Formula & Symmetry & System & Theory & Result \\
\hline
cubic antiperovskite K3OBr & - & - & DFT-r2SCAN & net magnetic moment 0.0 μB per atom \\
W2MnB2 & P4/mbm, #127 & j: 0.91, double counting: fixed, bands: r2scan, kelvin: 600 & r2SCAN+DMFT at 600 K with J = 0.91 eV and a fixed double counting, paramagnetic & paramagnet's gap by DMFT 0.0 eV; largest instantaneous local moment along one axis by DMFT 2.604 μB \\
Ni2Rh7 & P-31m, #162 & - & DFT-r2SCAN & volume 13 Å³ per atom \\
MgBe2N2 & P-3m1, #164 & - & diffusion Monte Carlo on cohesion (with LDA's fixed nodes) & cohesive energy by diffusion Monte Carlo 4.792 eV per atom \\